Task: estimate the DFT-r2SCAN result for an O atom (bonded to 2 In, 1 Ga and 1 Zn; 3.17 Å from the defect) at an O vacancy holding two H (charge +2; as one H on metal and a hydroxyl; the missing O was bonded to 2 In and 2 Zn; nearest metals In at 2.0 Å, Zn at 2.5 Å, In at 2.8 Å, Zn at 3.1 Å and Zn at 3.5 Å) in non-crystalline In–Ga–Zn oxide with [In]:[Ga]:[Zn] = 1:1:2 (remark: not checked against measurements; a learned potential made the glass; without the cell's charged background, about 0.2 eV higher per unit of positive charge; with the core hole its sign may differ).
Answer: initial-state O 1s binding-energy shift (relative to its element's mean in the defect-free film) 0.48 eV and initial-state O 1s binding-energy shift (relative to the same atom without the defect) -0.05 eV

Q: What does r2SCAN on r2SCAN+rVV10 geometries give for reacted Co(CO)3(NO) (split into C2CoNO3 (on Al and Ru) and CO (on Ru)) on clean RuAl(110) (coverage 1.00 × 10¹⁴ cm⁻²) (remark: other products may be lower)?
A: The work function with the adsorbate is 5.57 eV.

Task: estimate the r2SCAN-D4//ωB97X-D3(BJ) result for the gas-phase ion-pair formation e⁻ + MoOCl(NEt2) → MoCl(NEt2)⁺ (rearranged) + O⁻ + e⁻ (remark: not checked against measurements; a ground state's spin is unsure).
Answer: thermochemical threshold energy at 0 K 11.65 eV

Q: What does PBEsol (partly with r2SCAN force constants) + T-matrix and Boltzmann transport give for the point defect Cr_Si in 4H-silicon carbide (4H polytype, neutral defect on the hexagonal Si site with 2 unpaired electrons, orientational average) (remark: the same calculation in r2SCAN missed its lab check; leaves out scattering by the defect's spin or reorientation; from a small supercell, whose images affect the defect strongly)?
A: The lattice thermal conductivity at 300 K (1e17 defects/cm³) is 425 W/(m K), the lattice thermal conductivity at 300 K (1e18 defects/cm³) is 418 W/(m K), the lattice thermal conductivity at 300 K (1e19 defects/cm³) is 371 W/(m K), the lattice thermal conductivity at 300 K (1e20 defects/cm³) is 235 W/(m K) and the lattice thermal conductivity at 300 K (1e21 defects/cm³) is 109 W/(m K).

Q: What does rev-vdW-DF2//r2SCAN+rVV10 give for the reaction GeH4(g) → GeH3* + H* (dissociative adsorption) at the two atoms of one dimer (bare Si and bare Si) on clean Si(001)-(2×1) with a single substitutional Ga in the top layer, at the nearest equivalent site not directly bonded to the reaction site (2.36 nm² simulation cell) (remark: not checked against measurements)?
A: The adsorption energy before reaction (negative if bound) is -0.40 eV and the reaction energy (from the separated reactants to the product) is -2.18 eV.

Q: What does PBE0-D3(BJ)//ωB97X-D3(BJ) give for the removal of one bromine atom from an isolated AsClBr2 molecule to leave AsClBr (remark: not checked against measurements)?
A: The bond dissociation energy at 0 K is 2.59 eV.

Task: estimate the DFT-r2SCAN result for wurtzite AlN co-doped with Ca (4.17% of cation sites) and V (2.08% of cation sites) (0 GPa, one Al45Ca2VN48 quasirandom supercell, lowest of the unconstrained ferroelectric switching paths found, 48 formula units) (remark: not checked against measurements).
Answer: switching barrier 81.5 meV per formula unit

Task: estimate the ωB97M-V/C-PCM//B3LYP-D4 result for the Si-O bond-breaking reaction of water with the borosilicate glass model Si(OH)3-OB(OH)2 in aqueous solution (associative route in pure H₂O, 3 explicit waters in addition to the reactants) (remark: this method missed its lab check).
Answer: Gibbs energy of the reactant complex relative to the separated reactants (25 °C) 12.2 kJ/mol, Gibbs energy of the first intermediate relative to the separated reactants (adduct, 25 °C) 48.2 kJ/mol, Gibbs energy of the second transition state relative to the separated reactants (2 H transfers, 25 °C) 84.3 kJ/mol, Gibbs energy of the second intermediate relative to the separated reactants (adduct, 25 °C) 81.9 kJ/mol and Gibbs energy of the product complex relative to the separated reactants (25 °C) 15.8 kJ/mol

Task: estimate the scalar-relativistic r2SCAN result for a neutral Si atom interacting with a neutral S atom in vacuum (lowest-lying state found, classical elastic scattering, repulsive part of the interaction, vs. relative kinetic energy) (remark: not checked against measurements).
Answer: momentum-transfer cross section (at 100 eV) 2.99 Å², momentum-transfer cross section (at 300 eV) 1.59 Å², momentum-transfer cross section (at 1000 eV) 0.724 Å² and momentum-transfer cross section (at 3000 eV) 0.297 Å²

Task: estimate the RPBE//rev-vdW-DF2 result for SiH2Cl2* → SiHCl2* + H* on the Si-terminated NiSi2(111) surface (remark: not checked against measurements).
Answer: reaction energy (each species adsorbed separately) -0.63 eV

Q: What does DFT-HSE06 give for the point defect Cd_Al in corundum (aluminum oxide) (most stable configuration of each charge state) (remark: the supercell may bias an open shell's anisotropy; not checked against measurements)?
A: The transition level above the valence band top at a hydrostatic volume change of -1.5% (+1/0) is 0.966 eV, the transition level above the valence band top at a hydrostatic volume change of +1.5% (+1/0) is 0.945 eV, the transition level above the valence band top at -2% biaxial strain in the (001) plane (+1/0) is 0.957 eV, the transition level above the valence band top at +2% biaxial strain in the (001) plane (+1/0) is 0.756 eV, the transition level above the valence band top at -1% strain under uniaxial stress along [100] in the most favourable orientation (+1/0) is 0.928 eV and the transition level above the valence band top at +1% strain under uniaxial stress along [100] in the most favourable orientation (+1/0) is 0.892 eV.

Task: estimate the PBEsol (partly with r2SCAN force constants) + T-matrix and Boltzmann transport result for the point defect Si_B in zinc blende boron phosphide in #216 (charge state +1, free-carrier scattering neglected) (remark: the same calculation in r2SCAN missed its lab check on dopants that give free carriers).
Answer: threshold defect concentration (lowering the lattice thermal conductivity at 300 K by 10%) 7e+18 cm⁻³ and threshold defect concentration (lowering the lattice thermal conductivity at 300 K by 50%) 1.6e+20 cm⁻³

Q: What does LAK on r2SCAN geometries give for an O atom (neighbours Ga at 1.89 Å (which has 4 O), Ga at 1.91 Å (3 O), Ga at 2.02 Å (5 O); 3.48 Å from the defect) at an O vacancy (charge +1; the missing O was bonded to 3 Ga; nearest metals Ga at 2.0 Å, Ga at 2.0 Å, Ga at 2.4 Å, In at 3.4 Å and Ga at 3.7 Å) in amorphous In-Ga oxide (In:Ga = 1:1) (remark: not checked against measurements; a learned potential made the glass; it may ionize in a larger cell; this form is never the stable one in HSE06)?
A: The isotropic ¹⁷O hyperfine coupling is -51.4 MHz, the principal ¹⁷O hyperfine value (smallest in size) is -43.0 MHz, the principal ¹⁷O hyperfine value (middle in size) is -43.2 MHz and the principal ¹⁷O hyperfine value (largest in size) is -67.9 MHz.

Q: What does CCSD(T)//ωB97X-D3(BJ) give for the removal of one chlorine atom from an isolated GeOCl molecule to leave GeO (remark: not checked against measurements)?
A: The bond dissociation energy at 0 K is 1.25 eV.

Q: What does transition-state theory on rev-vdW-DF2//r2SCAN+rVV10 give for the reaction Mo(NMe2)4 → Mo(NMe2)3* + NMe2* (Mo(NMe2)4 = tetrakis(dimethylamido)molybdenum) at a full inhibitor layer of bis(dimethylamino)dimethylsilane (bound by SiMe2(NMe2)2 → SiC6H17N2* + ½ H2; 2.0 per nm²) on bare Mo(110) slab (1.54 nm² supercell, gas pressure 10 Pa) (remark: not checked against measurements; an unconfirmed saddle; its electronic state is in doubt; the inhibitors move aside, over an unknown barrier; with estimated vibrations)?
A: The log10 of the rate constant of the reaction from the adsorbed state in s⁻¹ (250 °C) is -10.9.

Task: estimate the HSE06-D3(BJ)//r2SCAN+rVV10 result for the reaction [C6H4N3]* + Ru(EtCp)2 → EtCp* + [C6H4N3]Ru(EtCp) (Ru(EtCp)2 = bis(ethylcyclopentadienyl)ruthenium) at a full inhibitor layer of benzotriazole (bound by benzotriazole + OH* → C6H4N3* + H2O; 2.1 per nm²) on a-SiO2 (4.1 OH/nm²) (1.45 nm² periodic slab model) (remark: not checked against measurements; one patch of a glass that a learned potential made; the slab has a lower form).
Answer: reaction energy (from the separated reactants to the separated products) 2.87 eV

Q: What does a collision-limit estimate on PBE0-D3(BJ) give for the gas-phase reaction BiMe2(SiH3) → BiMe2 + SiH3 (remark: not checked against measurements)?
A: The log10 of an upper bound on the high-pressure rate constant in s⁻¹ (200 °C) is -6.2, the log10 of an upper bound on the high-pressure rate constant in s⁻¹ (300 °C) is -2.0 and the log10 of an upper bound on the high-pressure rate constant in s⁻¹ (400 °C) is 0.9.

Task: estimate the DFT-r2SCAN result for W at the coincidence interface of Cu(111) with β-Si3N4(0001) (one solute atom per 0.50 nm², matched at 9:1 surface cells, rotated by 0°, Si3N4 strained by -0.3% and -0.3%) (remark: not checked against measurements; an idealized interface, with no sites tried inside the Si3N4; the conductor would break within itself first; the fracture surfaces are metastable; includes a transfer of charge that parted faces wouldn't have).
Answer: free-surface segregation energy from a substitutional site in bulk Cu (negative if bound) (solute on the Si3N4 fracture surface) -0.74 eV

Q: What does DFT-r2SCAN give for Fe on Zn's site in ZnInGaO4 in R3m (ordered model, charge +2, 4 unpaired electrons)?
A: The displacement of Fe from the lattice site is 0.17 Å.

Task: estimate the harmonic transition-state theory on optB88-vdW//rev-vdW-DF2 result for H2_ads + I_ads -> HI_ads + H_ads on TaSi2(10-12) (Si-terminated) (remark: the same calculation in rev-vdW-DF2 missed its lab check on barriers; the surface itself rearranges).
Answer: log10 of the forward rate constant in s⁻¹ (200 °C, per site at unit coverages) -4.3, log10 of the forward rate constant in s⁻¹ (300 °C, per site at unit coverages) -1.8 and log10 of the forward rate constant in s⁻¹ (400 °C, per site at unit coverages) -0.1

Q: What does ωB97M-V/C-PCM//B3LYP-D4 give for H2F3⁻ attack on the germanium model cluster GeH(GeH3)2-H in water with cleavage of the Ge–H bond (3 additional explicit water molecules, 1 M etchant, direct pathway without adduct formation) (remark: this method missed its lab check)?
A: The Gibbs energy of the reactant complex relative to the separated reactants (25 °C) is 41.9 kJ/mol, the Gibbs energy of the transition state relative to the separated reactants (Ge-F forms, Ge-H breaks and H transfer, 25 °C) is 142.8 kJ/mol and the Gibbs energy of the product complex relative to the separated reactants (25 °C) is 22.6 kJ/mol.

Q: What does r2SCAN+rVV10 give for a rutile TiO2 supercell (8 formula units) with 2 Sc substituting for Ti and 2 Cl for O (lowest arrangement found, stress-free, space group Imma, the ideal rutile cell's axes a ≤ b) (remark: not checked against measurements)?
A: The lattice constant a is 4.799 Å, the lattice constant b is 4.799 Å, the lattice constant c is 3.087 Å, the volume per formula unit is 35.32 Å³ and the largest deviation of a cell angle from 90° is 6.5 degrees.

Task: estimate the PBE0-D3(BJ) result for the gas-phase reaction Fe(dmap)2 + H2O → Fe(OH)(dmap) + Hdmap (dmap: 1-dimethylamino-2-propoxo) (remark: a ground state's spin is unsure).
Answer: magnitude of the transition state's imaginary frequency 777 cm-1, O-H distance in the transition state (breaking bond) 1.208 Å, Fe-O distance in the transition state (breaking bond) 2.128 Å, O-H distance in the transition state (forming bond) 1.213 Å and Fe-O distance in the transition state (forming bond) 2.113 Å

Task: estimate the optB88-vdW//r2SCAN+rVV10 result for the reaction O-H* + HfCl4 → O-HfCl3* + HCl at a full inhibitor layer of butylphosphonic acid (bound by BuPO3H2 + OH* → PC4H10O3* + H2O; 3.4 per nm²), less one molecule per cell, on amorphous TiO2 with 4.1 OH per nm² (1.46 nm² cell) (remark: not checked against measurements; one patch of a glass that a learned potential made; the reference layer relaxed to a lower form).
Answer: reaction energy (from the separated reactants to the separated products) 1.05 eV